r2SCAN+rVV10 gives tris(dimethylamino)(methyl)silane adsorbed on amorphous Si3N4 with 4.3 NH2 and 4.3 NH per nm² (1.16 nm² cell) (remark: one patch of a glass that a learned potential made; the slab has a lower form) a nearest-neighbor distance from the molecule's N to surface H of 2.19 angstrom and a net Bader charge of the adsorbed molecule of 0.00 e.